Calculated properties

monoclinic HfO₂, Bᵢ, net spin 1 μB at charge -2 and 0 μB at charge -3, in a metastable form at charge -3 by HSE06 + one-dimensional multiphonon theory (remark: one charge is never the lowest (negative U); such values missed their lab check badly, and real capture can be far faster) → direct MPE electron capture cross section at 300 K (initial charge -2) 6.9e-19 cm², direct MPE electron capture cross section at 150 K (initial charge -2) 5.8e-20 cm², direct MPE electron capture cross section at 450 K (initial charge -2) 2e-18 cm², C_n (300 K, direct multiphonon capture, defect charge q = -2 before capture) 6.5e-12 cm³/s, E_a of the electron capture cross section around 300 K, defect initially in charge state -2 0.08 eV